Simulation summary

Q: What does r2SCAN+rVV10 give for a top In atom (originally bonded to 3 O and 3 F) carrying 3 hfac (the surface has 3 F fewer) on bixbyite-structure In2O3(111) fluorinated to 3.4 F per nm² (in-plane supercell area: 1.78 nm2) (remark: a state may be metastable)?
A: The Bader net atomic charge (NAC) of In is 2.21 e, the combined Bader charge of the ligands is -2.36 e, the outward shift of the In atom is 1.93 Å, the minimum bond length of the In atom to the surface is 2.08 Å and the no. of In-surface bonds left is 3.